With r2SCAN+rVV10, we obtain for the band of the bend of OH bonded to Si (the 2nd highest in wavenumber of 4 such; one mode per cell) at the reacting site after the step O-Ru(C5H5)* + HCOOH → O-Ru(O2CH)* + CpH (earlier: RuCp2 binds at O-H and loses Cp as CpH) on SiO2(101) (α-cristobalite, 4.9 single silanols/nm²) (1.6 nm² cell) (remark: not checked against measurements; the product may have lower forms) an IR intensity per cell with the field normal to the surface of 23 km/mol.